Relaxed structures from a DFT study of SiCl4 adsorbed on Si-terminated tetragonal WSi2(112) precovered with 4.8 CH3 per nm²

They can include metastable forms and reference structures, such as a clean host or a free molecule. Learned potentials proposed many of the starting structures, and made any amorphous part.

A slab (C6Cl4H18Si61W24), relaxed in rev-vdW-DF2 with the first 48 atoms held:
113
Lattice="12.8777 0 0 -3.2607 9.6582 0 0 0 30" pbc="T T F"
Si 3.079 3.092 6
Si 9.518 3.092 6
Si -0.154 6.311 6
Si 6.285 6.311 6
Si 3.051 9.531 6
Si 9.49 9.531 6
Si 5.51 2.3 6.67
Si 11.949 2.3 6.67
Si 2.276 5.519 6.67
Si 8.715 5.519 6.67
Si -0.957 8.739 6.67
Si 5.482 8.739 6.67
W 1.479 1.485 7.321
W 7.918 1.485 7.321
W 4.685 4.705 7.321
W 11.124 4.705 7.321
W 1.451 7.924 7.321
W 7.89 7.924 7.321
Si 3.887 0.671 7.973
Si 10.326 0.671 7.973
Si 0.654 3.89 7.973
Si 7.093 3.89 7.973
Si 3.86 7.109 7.973
Si 10.299 7.109 7.973
Si 3.085 3.098 8.643
Si 9.524 3.098 8.643
Si -0.148 6.317 8.643
Si 6.29 6.317 8.643
Si 3.057 9.537 8.643
Si 9.496 9.537 8.643
W 5.493 2.283 9.294
W 11.932 2.283 9.294
W 2.26 5.503 9.294
W 8.699 5.503 9.294
W -0.973 8.722 9.294
W 5.465 8.722 9.294
Si 1.462 1.468 9.946
Si 7.901 1.468 9.946
Si 4.668 4.688 9.946
Si 11.107 4.688 9.946
Si 1.435 7.907 9.946
Si 7.874 7.907 9.946
Si 3.893 0.676 10.616
Si 10.332 0.676 10.616
Si 0.66 3.896 10.616
Si 7.099 3.896 10.616
Si 3.866 7.115 10.616
Si 10.304 7.115 10.616
W 3.085 3.1 11.258
W 9.524 3.1 11.259
W -0.148 6.319 11.261
W 6.291 6.319 11.258
W 3.058 9.539 11.259
W 9.497 9.539 11.258
Si 5.509 2.302 11.888
Si 11.947 2.302 11.888
Si 2.275 5.521 11.888
Si 8.715 5.52 11.889
Si -0.956 8.738 11.886
Si 5.482 8.74 11.887
Si 1.453 1.462 12.789
Si 7.893 1.463 12.794
Si 4.659 4.681 12.793
Si 11.099 4.682 12.799
Si 1.426 7.9 12.798
Si 7.865 7.901 12.79
W 3.906 0.692 13.137
W 10.345 0.69 13.139
W 0.674 3.909 13.141
W 7.111 3.91 13.14
W 3.879 7.13 13.137
W 10.317 7.13 13.139
Si 3.046 3.057 13.87
Si 9.483 3.06 13.873
Si -0.188 6.278 13.877
Si 6.249 6.28 13.87
Si 3.017 9.498 13.87
Si 9.454 9.498 13.869
Si 5.553 2.346 14.51
Si 12.003 2.334 14.509
Si 2.338 5.551 14.507
Si 8.744 5.58 14.51
Si -0.928 8.802 14.501
Si 5.524 8.787 14.509
C 5.538 2.33 16.414
C 11.979 2.312 16.413
C 2.368 5.54 16.409
C 8.72 5.576 16.413
C -0.95 8.812 16.401
C 5.507 8.779 16.413
H 3.399 5.345 16.749
H 8.524 0.131 16.779
H 2.076 0.17 16.759
H 11.307 1.534 16.804
H 4.819 1.598 16.812
H 0.121 2.138 16.793
H 6.546 2.085 16.784
H 5.276 3.334 16.786
H 11.642 3.294 16.78
H 1.697 4.778 16.83
H 7.975 4.872 16.811
H 9.717 5.301 16.791
H 2.07 6.531 16.787
H 8.491 6.592 16.777
H -1.69 8.106 16.803
H 4.775 8.062 16.814
H 0.051 8.545 16.776
H 6.511 8.517 16.786
Cl -0.742 5.586 18.633
Cl 1.274 8.075 19.54
Si -0.423 7.051 20.013
Cl -2.011 8.323 20.034
Cl -0.207 6.205 21.851

A slab (C6Cl4H18Si61W24), relaxed in rev-vdW-DF2 with the first 48 atoms held:
113
Lattice="12.8777 0 0 -3.2607 9.6582 0 0 0 30" pbc="T T F"
Si 3.079 3.092 6
Si 9.518 3.092 6
Si -0.154 6.311 6
Si 6.285 6.311 6
Si 3.051 9.531 6
Si 9.49 9.531 6
Si 5.51 2.3 6.67
Si 11.949 2.3 6.67
Si 2.276 5.519 6.67
Si 8.715 5.519 6.67
Si -0.957 8.739 6.67
Si 5.482 8.739 6.67
W 1.479 1.485 7.321
W 7.918 1.485 7.321
W 4.685 4.705 7.321
W 11.124 4.705 7.321
W 1.451 7.924 7.321
W 7.89 7.924 7.321
Si 3.887 0.671 7.973
Si 10.326 0.671 7.973
Si 0.654 3.89 7.973
Si 7.093 3.89 7.973
Si 3.86 7.109 7.973
Si 10.299 7.109 7.973
Si 3.085 3.098 8.643
Si 9.524 3.098 8.643
Si -0.148 6.317 8.643
Si 6.29 6.317 8.643
Si 3.057 9.537 8.643
Si 9.496 9.537 8.643
W 5.493 2.283 9.294
W 11.932 2.283 9.294
W 2.26 5.503 9.294
W 8.699 5.503 9.294
W -0.973 8.722 9.294
W 5.465 8.722 9.294
Si 1.462 1.468 9.946
Si 7.901 1.468 9.946
Si 4.668 4.688 9.946
Si 11.107 4.688 9.946
Si 1.435 7.907 9.946
Si 7.874 7.907 9.946
Si 3.893 0.676 10.616
Si 10.332 0.676 10.616
Si 0.66 3.896 10.616
Si 7.099 3.896 10.616
Si 3.866 7.115 10.616
Si 10.304 7.115 10.616
W 3.086 3.1 11.258
W 9.525 3.1 11.259
W -0.148 6.319 11.261
W 6.292 6.319 11.259
W 3.058 9.539 11.258
W 9.496 9.539 11.258
Si 5.509 2.302 11.888
Si 11.947 2.302 11.888
Si 2.274 5.522 11.888
Si 8.715 5.52 11.889
Si -0.956 8.738 11.886
Si 5.482 8.74 11.888
Si 1.453 1.462 12.79
Si 7.893 1.463 12.793
Si 4.659 4.681 12.793
Si 11.099 4.683 12.798
Si 1.425 7.9 12.8
Si 7.865 7.901 12.791
W 3.906 0.692 13.137
W 10.344 0.69 13.14
W 0.674 3.909 13.141
W 7.111 3.91 13.14
W 3.88 7.13 13.137
W 10.317 7.131 13.14
Si 3.047 3.056 13.869
Si 9.483 3.06 13.873
Si -0.187 6.279 13.879
Si 6.25 6.279 13.871
Si 3.017 9.497 13.87
Si 9.453 9.499 13.869
Si 5.557 2.342 14.511
Si 11.996 2.342 14.51
Si 2.347 5.543 14.506
Si 8.748 5.577 14.51
Si -0.933 8.808 14.5
Si 5.525 8.785 14.51
C 5.539 2.324 16.415
C 11.979 2.328 16.414
C 2.383 5.524 16.406
C 8.732 5.572 16.413
C -0.956 8.832 16.4
C 5.505 8.775 16.414
H 2.075 0.194 16.748
H 3.414 5.326 16.741
H 8.517 0.126 16.781
H 4.822 1.59 16.811
H 11.284 1.575 16.812
H 0.117 2.122 16.789
H 6.548 2.08 16.785
H 5.274 3.326 16.788
H 11.679 3.324 16.778
H 1.712 4.761 16.827
H 7.993 4.864 16.815
H 9.733 5.3 16.786
H 2.088 6.514 16.789
H 8.502 6.586 16.779
H -1.699 8.133 16.81
H 4.776 8.055 16.812
H 6.509 8.518 16.789
H 0.045 8.564 16.776
Cl -0.669 5.712 18.67
Cl 1.529 8.115 19.381
Si -0.173 7.177 19.997
Cl -1.69 8.528 20.118
Cl 0.147 6.345 21.826

A slab (C6Cl4H18Si61W24), relaxed in rev-vdW-DF2 with the first 48 atoms held:
113
Lattice="12.8777 0 0 -3.2607 9.6582 0 0 0 30" pbc="T T F"
Si 3.079 3.092 6
Si 9.518 3.092 6
Si -0.154 6.311 6
Si 6.285 6.311 6
Si 3.051 9.531 6
Si 9.49 9.531 6
Si 5.51 2.3 6.67
Si 11.949 2.3 6.67
Si 2.276 5.519 6.67
Si 8.715 5.519 6.67
Si -0.957 8.739 6.67
Si 5.482 8.739 6.67
W 1.479 1.485 7.321
W 7.918 1.485 7.321
W 4.685 4.705 7.321
W 11.124 4.705 7.321
W 1.451 7.924 7.321
W 7.89 7.924 7.321
Si 3.887 0.671 7.973
Si 10.326 0.671 7.973
Si 0.654 3.89 7.973
Si 7.093 3.89 7.973
Si 3.86 7.109 7.973
Si 10.299 7.109 7.973
Si 3.085 3.098 8.643
Si 9.524 3.098 8.643
Si -0.148 6.317 8.643
Si 6.29 6.317 8.643
Si 3.057 9.537 8.643
Si 9.496 9.537 8.643
W 5.493 2.283 9.294
W 11.932 2.283 9.294
W 2.26 5.503 9.294
W 8.699 5.503 9.294
W -0.973 8.722 9.294
W 5.465 8.722 9.294
Si 1.462 1.468 9.946
Si 7.901 1.468 9.946
Si 4.668 4.688 9.946
Si 11.107 4.688 9.946
Si 1.435 7.907 9.946
Si 7.874 7.907 9.946
Si 3.893 0.676 10.616
Si 10.332 0.676 10.616
Si 0.66 3.896 10.616
Si 7.099 3.896 10.616
Si 3.866 7.115 10.616
Si 10.304 7.115 10.616
W 3.085 3.1 11.258
W 9.525 3.1 11.259
W -0.148 6.319 11.26
W 6.291 6.319 11.258
W 3.059 9.539 11.259
W 9.497 9.539 11.258
Si 5.51 2.302 11.887
Si 11.947 2.302 11.889
Si 2.275 5.521 11.888
Si 8.715 5.52 11.889
Si -0.957 8.739 11.886
Si 5.481 8.74 11.888
Si 1.454 1.462 12.791
Si 7.893 1.463 12.794
Si 4.659 4.681 12.793
Si 11.099 4.682 12.797
Si 1.425 7.901 12.798
Si 7.865 7.901 12.791
W 3.907 0.692 13.136
W 10.345 0.69 13.139
W 0.673 3.909 13.141
W 7.111 3.91 13.139
W 3.879 7.13 13.139
W 10.317 7.13 13.14
Si 3.046 3.058 13.871
Si 9.484 3.06 13.873
Si -0.189 6.279 13.876
Si 6.25 6.279 13.87
Si 3.018 9.498 13.871
Si 9.455 9.498 13.87
Si 5.553 2.346 14.509
Si 11.999 2.338 14.511
Si 2.331 5.557 14.509
Si 8.747 5.577 14.51
Si -0.924 8.803 14.499
Si 5.529 8.783 14.509
C 5.538 2.333 16.413
C 11.98 2.319 16.414
C 2.342 5.543 16.412
C 8.716 5.568 16.412
C -0.937 8.813 16.399
C 5.522 8.773 16.413
H 8.538 0.124 16.782
H 2.107 0.174 16.759
H 4.816 1.605 16.812
H 11.295 1.554 16.809
H 0.12 2.124 16.79
H 6.546 2.084 16.783
H 5.282 3.339 16.784
H 11.665 3.308 16.783
H 1.665 4.778 16.821
H 7.971 4.86 16.805
H 3.367 5.346 16.765
H 9.712 5.295 16.795
H 2.038 6.533 16.79
H 8.482 6.581 16.778
H -1.691 8.12 16.799
H 4.796 8.053 16.818
H 0.058 8.525 16.773
H 6.53 8.515 16.777
Cl -0.795 5.681 18.665
Cl 9.807 7.95 19.551
Si -1.274 7.118 20.029
Cl 0.168 8.555 20.031
Cl -1.393 6.275 21.878

A slab (C6Cl4H18Si61W24), relaxed in rev-vdW-DF2 with the first 48 atoms held:
113
Lattice="12.8777 0 0 -3.2607 9.6582 0 0 0 30" pbc="T T F"
Si 3.079 3.092 6
Si 9.518 3.092 6
Si -0.154 6.311 6
Si 6.285 6.311 6
Si 3.051 9.531 6
Si 9.49 9.531 6
Si 5.51 2.3 6.67
Si 11.949 2.3 6.67
Si 2.276 5.519 6.67
Si 8.715 5.519 6.67
Si -0.957 8.739 6.67
Si 5.482 8.739 6.67
W 1.479 1.485 7.321
W 7.918 1.485 7.321
W 4.685 4.705 7.321
W 11.124 4.705 7.321
W 1.451 7.924 7.321
W 7.89 7.924 7.321
Si 3.887 0.671 7.973
Si 10.326 0.671 7.973
Si 0.654 3.89 7.973
Si 7.093 3.89 7.973
Si 3.86 7.109 7.973
Si 10.299 7.109 7.973
Si 3.085 3.098 8.643
Si 9.524 3.098 8.643
Si -0.148 6.317 8.643
Si 6.29 6.317 8.643
Si 3.057 9.537 8.643
Si 9.496 9.537 8.643
W 5.493 2.283 9.294
W 11.932 2.283 9.294
W 2.26 5.503 9.294
W 8.699 5.503 9.294
W -0.973 8.722 9.294
W 5.465 8.722 9.294
Si 1.462 1.468 9.946
Si 7.901 1.468 9.946
Si 4.668 4.688 9.946
Si 11.107 4.688 9.946
Si 1.435 7.907 9.946
Si 7.874 7.907 9.946
Si 3.893 0.676 10.616
Si 10.332 0.676 10.616
Si 0.66 3.896 10.616
Si 7.099 3.896 10.616
Si 3.866 7.115 10.616
Si 10.304 7.115 10.616
W 3.085 3.1 11.258
W 9.525 3.1 11.259
W -0.147 6.319 11.261
W 6.292 6.319 11.258
W 3.059 9.539 11.258
W 9.497 9.538 11.258
Si 5.51 2.301 11.887
Si 11.947 2.302 11.889
Si 2.275 5.521 11.888
Si 8.715 5.52 11.889
Si -0.956 8.738 11.886
Si 5.482 8.74 11.887
Si 1.454 1.461 12.789
Si 7.893 1.462 12.795
Si 4.659 4.681 12.792
Si 11.099 4.682 12.798
Si 1.426 7.9 12.798
Si 7.865 7.9 12.791
W 3.907 0.692 13.136
W 10.345 0.689 13.139
W 0.674 3.908 13.142
W 7.111 3.91 13.139
W 3.88 7.13 13.138
W 10.317 7.13 13.14
Si 3.047 3.056 13.87
Si 9.484 3.058 13.873
Si -0.187 6.277 13.877
Si 6.25 6.279 13.87
Si 3.018 9.498 13.87
Si 9.456 9.496 13.87
Si 5.554 2.345 14.51
Si 12.008 2.328 14.51
Si 2.341 5.55 14.508
Si 8.748 5.575 14.51
Si -0.918 8.796 14.5
Si 5.527 8.784 14.509
C 5.539 2.329 16.414
C 11.982 2.296 16.414
C 2.373 5.534 16.41
C 8.717 5.567 16.413
C -0.928 8.803 16.4
C 5.518 8.776 16.413
H 3.408 5.364 16.749
H 8.539 0.129 16.78
H 2.11 0.162 16.764
H 11.325 1.501 16.798
H 4.82 1.597 16.811
H 0.126 2.141 16.795
H 6.548 2.083 16.783
H 5.278 3.333 16.786
H 11.622 3.268 16.788
H 1.722 4.752 16.828
H 7.972 4.859 16.806
H 9.713 5.293 16.796
H 2.049 6.516 16.793
H 8.484 6.58 16.779
H -1.674 8.104 16.802
H 4.786 8.061 16.817
H 0.071 8.523 16.77
H 6.523 8.512 16.78
Cl -0.732 5.566 18.579
Cl 9.945 7.84 19.617
Si -1.134 6.966 20.004
Cl 0.333 8.377 19.996
Cl -1.202 6.068 21.828

A slab (C6Cl4H18Si61W24), relaxed in rev-vdW-DF2 with the first 48 atoms held:
113
Lattice="12.8777 0 0 -3.2607 9.6582 0 0 0 30" pbc="T T F"
Si 3.079 3.092 6
Si 9.518 3.092 6
Si -0.154 6.311 6
Si 6.285 6.311 6
Si 3.051 9.531 6
Si 9.49 9.531 6
Si 5.51 2.3 6.67
Si 11.949 2.3 6.67
Si 2.276 5.519 6.67
Si 8.715 5.519 6.67
Si -0.957 8.739 6.67
Si 5.482 8.739 6.67
W 1.479 1.485 7.321
W 7.918 1.485 7.321
W 4.685 4.705 7.321
W 11.124 4.705 7.321
W 1.451 7.924 7.321
W 7.89 7.924 7.321
Si 3.887 0.671 7.973
Si 10.326 0.671 7.973
Si 0.654 3.89 7.973
Si 7.093 3.89 7.973
Si 3.86 7.109 7.973
Si 10.299 7.109 7.973
Si 3.085 3.098 8.643
Si 9.524 3.098 8.643
Si -0.148 6.317 8.643
Si 6.29 6.317 8.643
Si 3.057 9.537 8.643
Si 9.496 9.537 8.643
W 5.493 2.283 9.294
W 11.932 2.283 9.294
W 2.26 5.503 9.294
W 8.699 5.503 9.294
W -0.973 8.722 9.294
W 5.465 8.722 9.294
Si 1.462 1.468 9.946
Si 7.901 1.468 9.946
Si 4.668 4.688 9.946
Si 11.107 4.688 9.946
Si 1.435 7.907 9.946
Si 7.874 7.907 9.946
Si 3.893 0.676 10.616
Si 10.332 0.676 10.616
Si 0.66 3.896 10.616
Si 7.099 3.896 10.616
Si 3.866 7.115 10.616
Si 10.304 7.115 10.616
W 3.086 3.1 11.259
W 9.524 3.1 11.258
W -0.147 6.319 11.259
W 6.291 6.319 11.261
W 3.058 9.539 11.258
W 9.497 9.539 11.259
Si 5.508 2.302 11.888
Si 11.948 2.301 11.888
Si 2.277 5.52 11.889
Si 8.713 5.522 11.887
Si -0.957 8.74 11.888
Si 5.483 8.739 11.888
Si 1.454 1.463 12.793
Si 7.891 1.462 12.791
Si 4.66 4.683 12.798
Si 11.098 4.681 12.792
Si 1.426 7.901 12.79
Si 7.864 7.901 12.799
W 3.906 0.69 13.14
W 10.345 0.692 13.137
W 0.672 3.91 13.14
W 7.112 3.909 13.14
W 3.878 7.131 13.141
W 10.318 7.13 13.137
Si 3.044 3.06 13.872
Si 9.484 3.057 13.869
Si -0.19 6.28 13.871
Si 6.25 6.28 13.878
Si 3.014 9.499 13.869
Si 9.455 9.498 13.871
Si 5.554 2.347 14.51
Si 11.989 2.349 14.51
Si 2.303 5.582 14.509
Si 8.774 5.553 14.501
Si -0.918 8.789 14.51
Si 5.502 8.813 14.506
C 5.548 2.325 16.413
C 11.971 2.334 16.415
C 8.787 5.534 16.401
C 2.291 5.561 16.413
C -0.935 8.777 16.414
C 5.483 8.851 16.407
H 8.546 0.224 16.742
H 2.083 0.129 16.783
H 4.834 1.59 16.813
H 11.249 1.605 16.811
H 0.101 2.087 16.787
H 6.56 2.084 16.779
H 5.286 3.327 16.79
H 11.711 3.339 16.785
H 8.084 4.793 16.807
H 1.522 4.883 16.811
H 3.279 5.235 16.775
H 9.804 5.303 16.758
H 8.517 6.535 16.774
H 2.11 6.58 16.792
H -1.67 8.061 16.813
H 4.721 8.18 16.828
H 0.067 8.512 16.787
H 6.474 8.556 16.79
Cl 5.616 5.777 18.66
Cl 8.038 7.923 19.452
Si 7.078 6.213 20.01
Cl 8.41 4.677 20.093
Cl 6.239 6.485 21.843
